Relaxed structures from a DFT study of Au on Ga's site at the Ga core of the 30° Shockley partial in GaAs (F-43m)

They can include metastable forms and reference structures, such as a clean host or a free molecule. Learned potentials proposed many of the starting structures, and made any amorphous part.

The defect in the dipole's cell (As288AuGa287), relaxed in r2SCAN:
576
Lattice="21.4436 -19.6645 0.9696 20.3312 19.6645 -0.8532 0 0 16.0337" pbc="T T T"
As 12.494 9.41 -0.373
Ga 14.833 10.216 -0.253
Ga 28.728 10.223 -0.275
As 17.198 6.137 -0.2
As 24.156 6.12 -0.179
Ga 19.521 6.944 -0.174
Ga 26.462 6.933 -0.209
As 19.49 9.398 -0.191
As 26.431 9.385 -0.193
Ga 21.808 10.204 -0.164
As 14.854 12.677 -0.209
As 21.804 12.658 -0.096
Ga 17.187 13.486 -0.131
Ga 24.115 13.471 -0.129
As 24.136 15.927 -0.059
Ga 15.215 0.417 0.049
As 17.251 15.943 -0.04
Ga 19.583 16.771 0.002
As 12.97 -0.456 0.142
Ga 26.862 -2.865 0.227
Ga 12.987 -2.917 0.291
As 31.64 -3.585 0.391
Ga 10.73 -6.306 0.48
Ga 31.618 -6.066 0.49
As 10.758 -3.897 0.484
As 8.392 -7.008 0.611
Ga 6.099 -2.905 0.732
Ga 33.996 -2.805 0.861
As 6.14 -0.43 0.868
Ga 3.903 0.44 0.979
As 41.226 -0.427 1.116
Ga 38.937 0.411 1.169
As 4.219 2.883 1.211
As 34.163 -0.365 1.282
Ga 6.58 3.685 1.271
As 6.635 6.143 1.369
Ga 34.491 3.747 1.509
As 34.531 6.189 1.541
Ga 8.98 6.93 1.551
Ga 11.315 10.255 1.599
As 11.425 2.808 1.68
As 32.192 2.993 1.675
As 13.687 6.131 1.71
Ga 29.916 6.992 1.671
As 29.896 9.432 1.704
As 9.582 -0.624 1.771
Ga 13.741 3.675 1.79
Ga 27.684 3.67 1.842
As 20.68 6.122 1.84
As 27.632 6.127 1.782
Ga 16.016 6.947 1.789
Ga 22.997 6.927 1.827
As 15.994 9.403 1.767
As 22.959 9.378 1.842
Ga 18.324 10.208 1.815
Ga 25.268 10.191 1.821
As 25.393 2.832 1.88
As 18.433 2.858 1.898
Ga 20.747 3.671 1.904
As 25.256 12.645 1.859
As 18.335 12.665 1.878
Ga 20.661 13.465 1.932
As 23.219 -0.423 2.037
As 30.044 -0.411 1.95
Ga 25.525 0.385 1.99
As 20.711 15.927 1.999
Ga 23.026 16.764 1.978
As 16.277 -0.415 2.109
Ga 11.765 0.395 2.076
Ga 18.575 0.41 2.061
As 18.731 -16.789 2.214
Ga 21.042 -15.957 2.185
As 21.042 -3.686 2.187
Ga 16.408 -2.867 2.216
Ga 23.355 -2.872 2.185
As 21.108 -13.502 2.258
Ga 16.501 -12.669 2.318
Ga 23.427 -12.685 2.265
As 16.508 -10.219 2.343
As 23.449 -10.228 2.291
Ga 18.815 -9.405 2.296
Ga 25.773 -9.414 2.331
As 18.79 -6.952 2.276
As 25.765 -6.957 2.303
Ga 21.101 -6.138 2.257
As 14.115 -3.704 2.311
As 28.051 -3.681 2.278
Ga 30.371 -2.823 2.317
Ga 14.154 -6.158 2.358
Ga 28.091 -6.136 2.373
Ga 9.553 -3.013 2.416
Ga 32.17 0.653 2.377
As 30.439 -10.259 2.473
Ga 11.88 -9.44 2.475
As 11.858 -6.998 2.507
As 32.788 -6.933 2.527
Ga 7.227 -6.208 2.632
As 7.248 -3.762 2.682
Ga 35.13 -6.147 2.751
As 35.188 -3.69 2.842
Ga 7.493 0.41 2.754
Ga 37.544 -2.889 2.939
As 2.834 -0.433 2.988
Ga 0.551 0.413 3.052
As 37.79 -0.436 3.153
Ga 35.507 0.367 3.249
As 7.793 2.824 3.264
As 35.618 2.856 3.464
Ga 10.167 3.585 3.607
As 10.158 6.069 3.588
Ga 33.382 6.988 3.564
As 12.466 9.404 3.628
Ga 31.086 3.845 3.689
As 31.054 6.259 3.681
Ga 12.486 6.93 3.687
Ga 14.788 10.221 3.742
Ga 28.736 10.217 3.728
As 14.924 2.853 3.838
As 28.844 2.857 3.836
As 17.185 6.124 3.81
As 24.187 6.069 3.795
Ga 19.509 6.935 3.838
Ga 26.474 6.937 3.79
As 19.47 9.389 3.827
As 26.433 9.387 3.811
As 14.835 12.683 3.798
As 21.918 2.847 3.917
Ga 24.233 3.631 3.875
Ga 17.251 3.672 3.882
Ga 21.803 10.162 3.883
As 21.81 12.63 3.932
Ga 17.168 13.489 3.879
Ga 24.118 13.464 3.89
As 26.628 -0.427 4.046
Ga 22.06 0.399 4.031
Ga 28.913 0.377 3.974
As 17.229 15.945 3.979
As 24.177 15.929 3.95
Ga 19.561 16.757 4.013
As 19.765 -0.419 4.056
Ga 15.055 0.409 4.083
As 22.184 -16.788 4.182
Ga 17.58 -15.966 4.236
Ga 24.512 -15.957 4.192
As 17.576 -3.69 4.217
As 24.53 -3.692 4.215
Ga 19.878 -2.87 4.182
Ga 26.849 -2.869 4.247
As 12.731 -0.438 4.199
As 17.642 -13.506 4.305
As 24.584 -13.501 4.273
Ga 19.951 -12.683 4.27
Ga 26.916 -12.687 4.333
As 19.968 -10.226 4.297
As 26.948 -10.225 4.349
Ga 22.283 -9.41 4.292
As 15.327 -6.963 4.346
As 22.265 -6.956 4.271
Ga 17.631 -6.141 4.282
Ga 24.585 -6.145 4.292
Ga 12.936 -2.887 4.304
As 13.054 -10.241 4.444
Ga 15.352 -9.411 4.356
As 29.295 -6.935 4.403
As 31.658 -3.584 4.395
Ga 29.282 -9.408 4.454
Ga 10.661 -6.146 4.5
Ga 31.626 -6.067 4.495
As 10.633 -3.665 4.509
As 8.372 -7 4.624
Ga 6.164 -2.913 4.737
As 6.415 -0.447 4.826
Ga 34.038 -2.845 4.853
Ga 32.254 0.648 4.86
Ga 4.09 0.407 4.951
As 41.155 -0.437 5.146
Ga 38.867 0.409 5.211
As 4.248 2.867 5.21
As 34.378 -0.432 5.277
Ga 6.595 3.673 5.265
As 6.645 6.135 5.366
Ga 34.511 3.752 5.487
As 34.537 6.193 5.548
As 32.229 2.973 5.638
Ga 8.985 6.929 5.554
Ga 11.32 10.257 5.615
As 11.38 2.781 5.712
As 13.666 6.109 5.723
Ga 29.907 7.002 5.711
As 29.897 9.439 5.72
Ga 13.718 3.648 5.808
Ga 27.674 3.679 5.821
As 20.688 6.117 5.84
As 27.623 6.134 5.794
Ga 15.997 6.933 5.796
Ga 23.027 6.859 5.787
As 22.968 9.266 5.838
As 15.925 9.388 5.75
Ga 18.232 10.196 5.791
Ga 25.241 10.151 5.839
As 30.242 -0.354 5.944
As 25.38 2.847 5.905
As 18.436 2.856 5.903
Ga 20.747 3.668 5.909
As 25.224 12.612 5.888
As 18.317 12.655 5.877
Ga 18.593 0.407 6.033
Ga 25.485 0.397 6.038
Ga 20.645 13.439 5.951
As 20.714 15.919 6.002
Ga 23.028 16.764 5.972
As 16.301 -0.42 6.056
As 23.193 -0.422 6.066
As 18.719 -16.79 6.227
Ga 21.033 -15.957 6.194
As 21.039 -3.686 6.202
Ga 16.41 -2.872 6.21
Ga 23.351 -2.872 6.199
As 21.103 -13.501 6.267
Ga 16.506 -12.666 6.323
Ga 23.422 -12.677 6.275
As 23.45 -10.221 6.299
Ga 18.813 -9.403 6.306
Ga 25.776 -9.407 6.342
As 18.787 -6.951 6.29
As 25.774 -6.948 6.312
Ga 21.099 -6.138 6.269
As 14.118 -3.709 6.288
As 28.075 -3.662 6.283
Ga 30.4 -2.786 6.315
Ga 11.621 0.381 6.272
As 16.506 -10.216 6.353
Ga 11.881 -9.445 6.447
As 11.864 -7.003 6.445
Ga 14.16 -6.161 6.351
Ga 28.103 -6.123 6.38
As 30.444 -10.26 6.484
As 32.784 -6.933 6.54
Ga 9.514 -3.018 6.636
Ga 7.199 -6.235 6.658
As 7.215 -3.789 6.731
Ga 35.124 -6.148 6.772
As 35.171 -3.689 6.878
As 2.87 -0.428 6.929
Ga 37.522 -2.878 6.962
Ga 0.583 0.419 7.004
Ga 7.349 0.43 6.955
As 37.704 -0.418 7.209
As 9.513 -0.622 7.26
Ga 35.408 0.445 7.337
As 7.757 2.85 7.293
As 35.601 2.902 7.484
Ga 10.147 3.603 7.63
As 10.152 6.082 7.601
Ga 33.375 6.994 7.571
As 12.48 9.408 7.648
Ga 31.088 3.727 7.675
As 31.074 6.18 7.679
Ga 12.485 6.935 7.699
As 19.424 9.448 7.75
Ga 28.735 10.22 7.737
As 14.951 2.86 7.844
As 28.816 2.883 7.834
As 17.202 6.149 7.811
As 24.161 6.114 7.837
Ga 26.466 6.933 7.809
Ga 19.528 6.997 7.816
As 26.444 9.383 7.823
Ga 14.813 10.215 7.772
Au 21.809 10.213 7.839
As 14.846 12.677 7.808
Ga 29.001 0.439 7.908
As 21.916 2.857 7.928
Ga 17.267 3.694 7.885
Ga 24.226 3.666 7.906
Ga 24.077 13.446 7.914
Ga 17.178 13.489 7.887
As 26.701 -0.413 8.025
As 21.745 12.705 8.016
As 17.245 15.946 7.976
As 24.131 15.919 7.965
Ga 19.575 16.782 8.011
As 19.725 -0.411 8.075
Ga 15.217 0.42 8.066
Ga 22.027 0.404 8.052
As 22.194 -16.784 8.179
Ga 24.522 -15.956 8.188
As 17.562 -3.682 8.228
As 24.541 -3.684 8.221
Ga 19.867 -2.863 8.191
Ga 26.862 -2.86 8.248
As 12.971 -0.453 8.159
Ga 17.58 -15.959 8.251
As 17.641 -13.501 8.314
As 24.588 -13.501 8.272
Ga 19.951 -12.682 8.28
Ga 26.922 -12.695 8.334
As 19.97 -10.225 8.304
Ga 22.285 -9.408 8.301
As 22.271 -6.953 8.278
Ga 17.619 -6.136 8.292
Ga 24.592 -6.139 8.299
Ga 12.988 -2.915 8.308
As 26.949 -10.231 8.356
Ga 15.34 -9.409 8.365
As 15.313 -6.957 8.356
As 29.292 -6.937 8.414
As 31.642 -3.586 8.408
As 13.033 -10.22 8.452
Ga 29.281 -9.411 8.463
Ga 10.729 -6.306 8.495
Ga 31.62 -6.068 8.507
As 10.759 -3.896 8.502
As 8.393 -7.01 8.627
Ga 6.094 -2.909 8.752
Ga 33.998 -2.808 8.878
As 6.139 -0.431 8.886
Ga 3.902 0.442 8.994
As 41.222 -0.418 9.126
Ga 38.931 0.414 9.184
As 4.22 2.885 9.227
As 34.164 -0.366 9.298
Ga 6.582 3.687 9.288
As 6.636 6.144 9.386
Ga 34.49 3.748 9.525
As 34.529 6.19 9.556
Ga 8.981 6.93 9.57
Ga 11.321 10.255 9.628
As 11.43 2.813 9.698
As 32.192 2.994 9.691
As 13.693 6.137 9.727
Ga 29.915 6.995 9.692
As 29.904 9.435 9.72
As 9.585 -0.619 9.786
Ga 13.746 3.681 9.807
As 27.63 6.132 9.805
As 20.695 6.171 9.835
Ga 16.024 6.957 9.802
Ga 23.014 6.992 9.821
As 15.996 9.412 9.785
Ga 18.334 10.229 9.794
As 18.443 2.876 9.913
As 25.387 2.853 9.915
Ga 20.755 3.708 9.911
Ga 27.685 3.676 9.862
As 23.079 9.449 9.857
Ga 25.361 10.203 9.874
As 18.327 12.686 9.901
As 25.281 12.655 9.879
As 30.044 -0.41 9.967
Ga 25.522 0.4 10.017
Ga 20.623 13.564 9.975
As 20.691 16.004 10.035
Ga 23.024 16.782 9.993
As 16.283 -0.406 10.126
As 23.22 -0.417 10.055
Ga 11.768 0.4 10.092
Ga 18.582 0.423 10.077
As 18.73 -16.786 10.231
Ga 21.042 -15.958 10.199
As 21.043 -3.682 10.204
Ga 16.412 -2.86 10.233
Ga 23.356 -2.868 10.203
As 21.108 -13.502 10.273
Ga 16.5 -12.667 10.332
Ga 23.427 -12.684 10.281
As 23.449 -10.227 10.307
Ga 18.813 -9.404 10.31
Ga 25.773 -9.414 10.348
As 18.79 -6.95 10.292
As 25.766 -6.957 10.32
Ga 21.101 -6.136 10.273
As 14.12 -3.699 10.327
As 28.052 -3.681 10.296
Ga 30.373 -2.822 10.334
As 16.505 -10.217 10.356
Ga 14.158 -6.154 10.373
Ga 28.092 -6.136 10.39
Ga 9.561 -3.005 10.434
Ga 32.171 0.654 10.393
As 30.444 -10.259 10.496
Ga 11.885 -9.44 10.49
As 11.865 -6.996 10.52
As 32.788 -6.934 10.548
Ga 7.244 -6.194 10.648
As 7.257 -3.751 10.7
Ga 35.13 -6.149 10.771
Ga 7.494 0.414 10.769
As 35.188 -3.691 10.861
Ga 37.544 -2.886 10.961
As 2.834 -0.418 11.006
Ga 0.547 0.421 11.067
As 37.791 -0.433 11.172
Ga 35.507 0.368 11.264
As 7.797 2.829 11.28
As 35.617 2.857 11.479
Ga 10.171 3.589 11.624
As 10.165 6.074 11.606
Ga 33.384 6.991 11.582
Ga 31.087 3.846 11.707
As 31.056 6.261 11.699
Ga 12.495 6.935 11.707
As 12.491 9.408 11.657
As 17.201 6.139 11.823
As 24.165 6.143 11.84
Ga 26.478 6.946 11.817
Ga 19.526 6.962 11.841
As 19.513 9.415 11.808
Ga 14.824 10.224 11.78
Ga 21.841 10.231 11.824
Ga 28.78 10.227 11.76
As 14.837 12.686 11.824
As 14.932 2.862 11.854
As 21.919 2.871 11.928
As 28.845 2.858 11.854
Ga 17.259 3.685 11.897
Ga 24.223 3.682 11.904
As 26.494 9.395 11.862
As 21.815 12.687 11.924
Ga 17.167 13.494 11.905
Ga 24.133 13.49 11.892
Ga 22.063 0.416 12.045
Ga 28.915 0.378 11.991
As 17.228 15.951 12.002
As 24.182 15.951 11.963
Ga 19.547 16.805 12.049
As 19.769 -0.409 12.072
As 26.629 -0.425 12.064
Ga 15.061 0.418 12.1
As 22.184 -16.781 12.198
Ga 24.513 -15.952 12.208
As 17.58 -3.685 12.234
As 24.53 -3.691 12.231
Ga 19.881 -2.862 12.198
As 12.736 -0.43 12.215
Ga 17.577 -15.959 12.251
As 17.641 -13.501 12.319
As 24.584 -13.497 12.289
Ga 19.951 -12.682 12.285
Ga 26.916 -12.685 12.349
As 19.966 -10.225 12.312
Ga 22.281 -9.409 12.307
As 22.265 -6.955 12.287
Ga 17.633 -6.138 12.298
Ga 24.585 -6.144 12.309
Ga 12.944 -2.879 12.32
Ga 26.849 -2.869 12.264
As 26.948 -10.224 12.366
Ga 15.354 -9.409 12.373
As 15.33 -6.96 12.362
As 29.296 -6.935 12.42
As 31.659 -3.584 12.413
As 13.057 -10.239 12.462
Ga 29.282 -9.408 12.473
Ga 10.678 -6.137 12.515
Ga 31.626 -6.066 12.513
As 10.642 -3.658 12.525
As 8.395 -6.99 12.636
Ga 6.17 -2.9 12.751
As 6.417 -0.436 12.843
Ga 34.039 -2.844 12.871
Ga 32.257 0.648 12.876
Ga 4.092 0.42 12.968
As 41.148 -0.402 13.169
Ga 38.859 0.425 13.23
As 4.249 2.876 13.226
As 34.38 -0.431 13.294
Ga 6.597 3.678 13.281
As 6.648 6.139 13.382
Ga 34.512 3.753 13.504
As 34.539 6.194 13.565
Ga 8.988 6.931 13.571
Ga 11.326 10.258 13.634
As 11.387 2.788 13.729
As 32.231 2.973 13.655
As 13.681 6.118 13.74
Ga 29.912 7.004 13.73
Ga 13.726 3.655 13.825
Ga 27.675 3.679 13.841
As 27.627 6.133 13.816
Ga 16.016 6.942 13.812
Ga 23 6.943 13.847
As 16.007 9.401 13.786
As 29.917 9.441 13.754
Ga 18.341 10.212 13.821
Ga 25.28 10.197 13.845
As 18.442 2.865 13.92
As 25.377 2.858 13.916
Ga 20.753 3.682 13.925
As 20.686 6.134 13.858
As 22.969 9.395 13.854
As 25.26 12.648 13.885
As 18.343 12.669 13.895
Ga 20.663 13.49 13.939
As 30.244 -0.354 13.96
Ga 18.596 0.416 14.05
As 20.715 15.948 14.012
Ga 23.032 16.782 13.985
As 16.305 -0.416 14.073
As 23.192 -0.418 14.079
Ga 25.483 0.402 14.051
As 18.713 -16.778 14.244
Ga 21.031 -15.955 14.212
As 21.04 -3.684 14.218
Ga 16.413 -2.868 14.227
Ga 23.351 -2.869 14.214
As 21.102 -13.499 14.283
Ga 16.507 -12.664 14.34
Ga 23.421 -12.676 14.291
As 23.448 -10.221 14.315
Ga 18.815 -9.402 14.323
As 18.788 -6.95 14.307
As 25.773 -6.948 14.328
Ga 21.099 -6.137 14.286
As 14.122 -3.706 14.305
As 28.076 -3.664 14.297
Ga 30.401 -2.786 14.331
Ga 11.626 0.387 14.29
As 16.508 -10.215 14.37
Ga 25.774 -9.407 14.358
Ga 14.165 -6.159 14.369
Ga 28.103 -6.124 14.395
As 30.448 -10.258 14.501
Ga 11.896 -9.442 14.473
As 11.87 -7.001 14.464
As 32.784 -6.932 14.559
Ga 7.231 -6.214 14.664
As 7.226 -3.774 14.744
Ga 9.524 -3.008 14.65
Ga 35.123 -6.145 14.794
As 35.171 -3.687 14.898
As 2.871 -0.415 14.943
Ga 37.52 -2.875 14.982
Ga 0.583 0.428 15.029
Ga 7.351 0.435 14.973
As 37.705 -0.416 15.229
As 9.517 -0.614 15.278
As 7.758 2.854 15.309
Ga 35.41 0.446 15.356
As 35.6 2.903 15.501
Ga 10.148 3.606 15.646
As 10.155 6.084 15.617
Ga 33.378 6.994 15.589
Ga 31.09 3.725 15.691
As 31.078 6.177 15.696
Ga 12.49 6.937 15.714
Ga 29.002 0.435 15.924
As 14.949 2.855 15.861
As 21.914 2.853 15.944
As 28.819 2.879 15.85
Ga 17.263 3.687 15.903
Ga 24.221 3.667 15.916
As 26.704 -0.419 16.033
As 19.724 -0.413 16.091
Ga 22.027 0.402 16.068
As 22.193 -16.778 16.199
Ga 24.522 -15.954 16.207
As 17.562 -3.683 16.245
As 24.54 -3.685 16.236
Ga 19.866 -2.864 16.208
Ga 17.578 -15.955 16.27
As 17.64 -13.499 16.333
As 24.588 -13.499 16.289
Ga 19.951 -12.682 16.297
As 19.97 -10.225 16.322
Ga 22.285 -9.408 16.318
As 22.271 -6.953 16.295
Ga 17.62 -6.137 16.31
Ga 24.591 -6.139 16.315
Ga 26.922 -12.695 16.35
As 26.947 -10.231 16.371
Ga 15.347 -9.409 16.386
As 15.314 -6.958 16.376
As 29.29 -6.937 16.43
As 13.041 -10.221 16.477
Ga 29.278 -9.411 16.476
